DFT results

beta-N4Si3, B interstitial defect, charge +1
functional: DFT-r2SCAN
smallest eigenvalue of the on-site force-constant matrix of B: 9.1 eV/Å²
intermediate principal value of the onsite force-constant tensor Φ_ii of the boron atom: 22.3 eV/Å²
on-site spring constant k_max of boron in the direction of greatest stiffness: 40.9 eV/Å²

c-BP
functional: DFT-HSE06
isotropic on-site force constant of B: 21.0 eV/Å²

wurtzite AlN (space group P63mc), interstitial B, charge +1
functional: DFT-HSE06
smallest eigenvalue of the on-site force-constant matrix of B: 5.9 eV/Å²
intermediate principal value of the onsite force-constant tensor Φ_ii of the boron atom: 5.9 eV/Å²
on-site spring constant k_max of boron in the direction of greatest stiffness: 79.8 eV/Å²

zinc-blende CSi, B interstitial defect, charge +1
functional: DFT-PBEsol
remark: from a small supercell, whose images affect the defect strongly
smallest eigenvalue of the on-site force-constant matrix of B: 8.0 eV/Å²
intermediate principal value of the onsite force-constant tensor Φ_ii of the boron atom: 22.5 eV/Å²
on-site spring constant k_max of boron in the direction of greatest stiffness: 22.5 eV/Å²

rutile SnO2 (space group P42/mnm), B on Sn's site, charge -1, B relaxed off the site, like an interstitial beside a vacancy
functional: DFT-HSE06
smallest eigenvalue of the on-site force-constant matrix of B: 13.8 eV/Å²
intermediate principal value of the onsite force-constant tensor Φ_ii of the boron atom: 40.8 eV/Å²
on-site spring constant k_max of boron in the direction of greatest stiffness: 41.1 eV/Å²

AsGa, B interstitial defect, charge +1
functional: DFT-HSE06
remark: from a small supercell, whose images affect the defect strongly
smallest eigenvalue of the on-site force-constant matrix of B: 10.7 eV/Å²
intermediate principal value of the onsite force-constant tensor Φ_ii of the boron atom: 10.7 eV/Å²
on-site spring constant k_max of boron in the direction of greatest stiffness: 18.6 eV/Å²

wurtzite BeO (space group P63mc), B on Be's site, charge -1, B relaxed off the site
functional: DFT-r2SCAN
smallest eigenvalue of the on-site force-constant matrix of B: 21.9 eV/Å²
intermediate principal value of the onsite force-constant tensor Φ_ii of the boron atom: 25.6 eV/Å²
on-site spring constant k_max of boron in the direction of greatest stiffness: 31.7 eV/Å²

BN (space group F-43m)
functional: DFT-PBEsol
isotropic on-site force constant of B: 33.0 eV/Å²